First-principles data

Within B2GP-PLYP-D3(BJ)//ωB97X-D3(BJ), the gas-phase dissociative electron attachment e⁻ + RuOBr4 → RuOBr3 + Br⁻ (remark: not checked against measurements) is found to have a thermochemical threshold energy at 0 K of -1.68 eV. the gas-phase dissociative ionization e⁻ + HfMeF2 → HfF2⁺ + CH3 + 2 e⁻ was studied in ωB97M-V//ωB97X-D3(BJ) (remark: not checked against measurements), where its thermochemical threshold energy at 0 K equals 10.73 eV. the gas-phase dissociative electron attachment e⁻ + ScCl2(SMe) → ScCl2⁻ + SMe was studied in PBE0-D3(BJ)//ωB97X-D3(BJ) (remark: not checked against measurements), where its thermochemical threshold energy at 0 K equals 2.24 eV. the dissociative attachment process e + SiCl2(OSiH3) → Cl + SiCl(OSiH3)⁻ in the gas phase was studied in PBE0-D3(BJ)//ωB97X-D3(BJ) (remark: not checked against measurements), where its thermochemical threshold energy at 0 K equals 2.13 eV.